First-principles data

Ru segregated at the fcc Ir Σ5 (310)[001] symmetric tilt GB, on Ir sites, solute coverage 1.07 atoms/nm² by PBEsol + Landauer transport (remark: the same calculation in r2SCAN missed its lab check on pure metals' clean boundaries; may not be converged) → RA_doped − RA_clean 0.015 fΩ m², resistance-area product 0.799 fΩ m², average electron reflection coefficient 62.2 %, specific Landauer conductance (per unit area) 0.7781 ×10¹⁵ S/m²
Al at the Σ5 (310)[001] symmetric tilt grain boundary in bcc W, substituting for W, 3.15 solute atoms per nm² by r2SCAN + Landauer transport (remark: this method missed its lab check on pure metals' clean boundaries; may not be converged) → RA_doped − RA_clean 0.36 fΩ m², resistance-area product 1.49 fΩ m², average electron reflection coefficient 56.6 %, specific Landauer conductance (per unit area) 0.3783 ×10¹⁵ S/m²